the RPA on formation and cohesion (on r²SCAN's orbitals) predicts that Ag2CuVTe4 (space group P-42m) has an ACFDT-RPA formation energy of -0.197 eV per atom.
HSE06 gives Magnéli phase tetratitanium heptoxide a computed electronic band gap of 1.50 eV. Experimentally, Ti4O7 (phase not stated) has an optical gap of 0.25 eV (low-temperature phase, approximate, optical absorption onset).
r2SCAN predicts that ZrMo7 (space group Im-3m) has a magnetic moment of 0.00 Bohr magnetons per atom.
r²SCAN+U predicts that SrV4O9 (space group P4/n) has a mass density of 3.89 g/cc and an E_compound − E_competing phases of 17 meV atom⁻¹.